r2SCAN predicts that monoclinic strontium metaborate (Cc, no. 9) has an electron DOS effective mass of 0.56 m₀, an effective DOS Nc (T = 300 K) of 1e+19 cm^-3, an energy distance from the lowest conduction band to the next of 0.59 eV, a hole effective mass mp* of 8.0 m₀, a density of states effective mass of holes of 12 m₀ and a valence-band effective DOS at 300 K of 1.1e+21 cm^-3.
r2SCAN gives tetragonal Ag1 Ba2 Cu1 F2 S2 (P-4m2, no. 115) an electron DOS effective mass of 0.41 m₀, an effective DOS Nc (T = 300 K) of 6.7e+18 cm^-3, an energy distance from the lowest conduction band to the next of 0.58 eV, a hole effective mass mp* of 1.4 m₀, a density of states effective mass of holes of 4.2 m₀ and a valence-band effective DOS at 300 K of 2.2e+20 cm^-3.